First-principles data

formula, space group, case, method, remark, result
aqueous [TaO(C2H4NO2)(OH)4]²⁻, -, "distorted octahedral, singlet, ligand bound by 1 amine N; ligand, in any protonation state: glycinate", ωB97M-V/SMD//B3LYP-D4 with no outer waters, -, HOMO energy -9.672 eV; LUMO energy (may be a diffuse state) 0.942 eV; solvation energy ΔE_solv in implicit solvent -853.7 kJ/mol; molecular dipole moment referenced to the center of mass 13.90 D
amorphous Ga-Zn oxide (Ga:Zn = 1:1), -, "O atom (neighbours Ga at 1.80 Å (which has 4 O), Zn at 1.94 Å (5 O), Zn at 1.96 Å (4 O)), defect-free, quenched sample 2, 1 eV broadening, energy scale calibrated to ZnO's measured peak", r2SCAN with a full core hole, such values missed their lab check; a learned potential made the glass, "X-ray absorption onset E_onset at the O K edge (0.25 Mb criterion) 532.12 eV; E_centroid (O K-edge XAS, 528–548 eV) 538.77 eV; O K-edge XAS peak position (1st of 3 peaks) 534.0 eV; E_peak (O K-edge XAS, 2nd of 3 peaks) 539.8 eV; O K-edge absorption peak energy (3rd of 3 peaks) 542.5 eV"
heavily sulfur-doped 4H-SiC (P6_3mc) with 1.56% carbon-site substitution (7.6×10²⁰ cm⁻³), -, "periodic array of neutral dopants, hexagonal site beside 4 Si, at the undoped r2SCAN lattice, site symmetry m, no SOC", DFT-r2SCAN, "not checked against measurements; another form is close in energy, and other methods may prefer it; other states lie between the host-like edges", computed change in the gap between the host-like VBM and CBM on doping -0.014 eV
F-terminated m-HfO₂(-111) (18.3 F nm⁻²), -, "reaction Hf* + 4 F* + 2 NH3(g) → Hf vacancy + HfF2(NH2)2(g) + 2 HF(g) at a top Hf atom (originally bonded to 6 F; already out on the surface, 6.3 Å from its lattice site), reconstructed surface, 1.31 nm² cell", RPBE//r2SCAN+rVV10, "r2SCAN+rVV10 missed its lab check on which materials etch; the surface has many rebuilt forms, and lower ones may exist; the surface is metastable, as it has a lower form", net reaction energy per atom removed 3.31 eV
wurtzite AlN, P63mc, "Ge on Al's site next to a vacancy of Al, charge +1, spin 3/2, about Cs symmetry, nucleus: Al with 4 N at 1.87 to 1.90 Å, 3.18 Å from the atom with the most spin, mean of 2 alike", r2SCAN on HSE06 geometries, the isotropic part lacks core polarization, a_iso(²⁷Al) -9.50 MHz; ²⁷Al anisotropic hyperfine constant b (A∥ = a + 2b) 0.23 MHz
wurtzite GaN, P63mc, "Fe on Ga's site next to interstitial N, charge +1, spin 5/2, about C1 symmetry, nucleus: Ga with 4 N at 1.89 to 2.09 Å, 3.48 Å from the atom with the most spin", DD-PBE0 on HSE06 geometries, a state with opposed spins is lower; not HSE06's ground state, C_Q(⁶⁹Ga) 66.3 MHz; net spin within the atom's Voronoi cell 0.025 electrons
interstitial H near the interface of amorphous Al2O3 on amorphous Si3N4, -, "3.8 Å into the amorphous Si3N4 from interface 2, bonded to 1 N at charge +1, bonded to 1 Si at charge -1, Fermi level at the VBM of amorphous Si3N4, against H2 molecules", DFT-HSE06, one site in one model; not checked against measurements, E_form(q = +1) -2.11 eV
SiO₂ on a 4H-SiC(11-20) substrate, -, Si atom (bonded to 2 O at 1.64 to 1.77 Å and 2 C at 1.86 to 1.88 Å; 3.2 Å from the defect's centre; 0.7 Å into the 4H-SiC from the interface) at a Si vacancy (charge +2; 0.7 Å into the 4H-SiC from the interface) in a stack, HSE06 ΔSCF, atoms' shifts narrowly missed their lab check; one small model of the interface; includes a wider rearrangement of the stack; atoms move off their sites; the frozen core made Si's shifts 12% too large in test molecules, ΔBE(Si 2p) vs. the interior average of defect-free 4H-SiC 2.70 eV